{"formula": "Sr3Ti2RuO9", "sg": "P4/mmm", "xc": "r2SCAN+rVV10", "electronic density of states near the Fermi level (within about 0.4 eV) [states/eV per atom]": 0.104, "DOS spin polarization near EF [%]": -52.70, "highest spin magnetic moment among all atomic sites [Bohr magnetons]": 1.446}
{"formula": "Ga4Al2N5Sb", "sg": "P3m1", "xc": "DFT-PBE", "electronic density of states near the Fermi level (within about 0.4 eV) [states/eV per atom]": 0.098}
{"formula": "Co9S8", "sg": "Fm-3m", "case": "+1% biaxial strain in the (001) plane", "xc": "WC", "electronic density of states near the Fermi level (within about 0.4 eV) [states/eV per atom]": 0.432}
{"formula": "TaW3S7Se", "sg": "P3m1", "xc": "GFN1-xTB (tight binding)", "electronic density of states near the Fermi level (within about 0.4 eV) [states/eV per atom]": 0.244}
{"formula": "HfZr2CrF12", "sg": "R-3m", "xc": "DFT-PBEsol", "electronic density of states near the Fermi level (within about 0.4 eV) [states/eV per atom]": 0.554, "DOS spin polarization near EF [%]": -2.72, "highest spin magnetic moment among all atomic sites [Bohr magnetons]": 3.951}
{"formula": "YNi4B", "sg": "P6/mmm", "case": "ε_biax = +1.2% in the (10-10) plane", "xc": "DFT-PBEsol", "electronic density of states near the Fermi level (within about 0.4 eV) [states/eV per atom]": 0.601, "strain-induced change in total energy [meV per atom]": 3.282, "mean biaxial stress (tension positive) [GPa]": 3.855}
{"formula": "Co2PtPd", "sg": "Cmmm", "case": "nonmagnetic calculation", "xc": "DFT-PBE", "electronic density of states near the Fermi level (within about 0.4 eV) [states/eV per atom]": 2.324}
{"formula": "HgSi4", "sg": "Ccce", "case": "keeping the CuSi4 lattice", "xc": "DFT-PBE", "electronic density of states near the Fermi level (within about 0.4 eV) [states/eV per atom]": 0.392}
{"formula": "CuVPCl", "sg": "Fmm2", "xc": "DFT (LDA)", "remark": "not the ground state", "electronic density of states near the Fermi level (within about 0.4 eV) [states/eV per atom]": 0.814, "highest spin magnetic moment among all atomic sites [Bohr magnetons]": 1.726}
{"formula": "Hf3VCN3", "sg": "Amm2", "case": "↑↓↑↓ spin stacking of (100) planes", "xc": "DFT-PBE", "electronic density of states near the Fermi level (within about 0.4 eV) [states/eV per atom]": 0.398, "highest spin magnetic moment among all atomic sites [Bohr magnetons]": 0.555, "total energy referenced to the ferromagnetically initialised calculation [meV per V atom]": 24.96}
{"formula": "YCu4Al8", "sg": "I4/mmm", "case": "ε_biax = -1.5% in the (001) plane", "xc": "DFT-r2SCAN", "electronic density of states near the Fermi level (within about 0.4 eV) [states/eV per atom]": 0.233}
{"formula": "TiHf2NbO8", "sg": "P2", "case": "[010] axis strained uniaxially by +1.5%", "xc": "DFT-PBE", "remark": "doubtful: the average over energy may be far from the value at the Fermi level itself, and can even change the other way", "electronic density of states near the Fermi level (within about 0.4 eV) [states/eV per atom]": 0.316, "DOS spin polarization near EF [%]": 59.12}